Simulation summary

B3LYP-D4/C-PCM run on the third transition state in the aqueous cleavage of the Si-O bond of Si(OH)3-OB(OH)3⁻ (a cluster model of borosilicate glass) by F⁻ with NH4⁺, 3 further explicit waters, etchant at 1 mol/L, its parts already together, associative path; at this point: Si-O breaks finished: silicon–oxygen separation along the bond to the leaving group = 2.254 Å, imaginary frequency magnitude = 139 1/cm